Mo(110)-(2×1)-O, 0.5 ML O in threefold hollow sites, one impact of a neutral 25 eV Ar atom, normal incidence, aimed 0.1 Å from the highest atom (O), path passing 0.10 Å from O 1.1 Å above the top and 1.65 Å from Mo at the top, slab at 0 K
functional: r2SCAN molecular dynamics
remark: one trajectory, not a mean
kinetic energy of all atoms neither sputtered nor reflected at the end of the run (380 fs): 5.30 eV
net potential energy gained by the end of the 380 fs simulation: 11.47 eV
cumulative energy removed by heat-bath damping at the end of the run (t = 380 fs): 6.99 eV

bare MgO(100), one impact of a neutral 35 eV Ar atom, incident along the normal, aimed at a point 0.1 Å from the highest atom, which is O, on a line that passes 0.09 Å from O at the top and 0.10 Å from Mg 2.1 Å below the top, slab at 0 K
functional: r2SCAN molecular dynamics
remark: the total energy wasn't well conserved; one trajectory, not a mean
kinetic energy of all atoms neither sputtered nor reflected at the end of the run (219 fs): 9.09 eV
net potential energy gained by the end of the 219 fs simulation: 12.21 eV
cumulative energy removed by heat-bath damping at the end of the run (t = 219 fs): 9.32 eV